DFT results

Sc<sub>3</sub>Ni<sub>2</sub>Cu (P-3m1, No. 164), -2.4% (0001) biaxial strain
functional: HISS
volume per atom: 15.8 Å³ per atom

PN<sub>2</sub>Br<sub>5</sub> (P1, No. 1)
functional: r2SCAN+D4
volume per atom: 31.7 Å³ per atom

GeSe<sub>2</sub> (P3<sub>1</sub>21, No. 152)
functional: WC
volume per atom: 26.7 Å³ per atom

Fe<sub>5</sub>PtNi<sub>6</sub> (Immm, No. 71)
functional: EAM (force field)
volume per atom: 11.3 Å³ per atom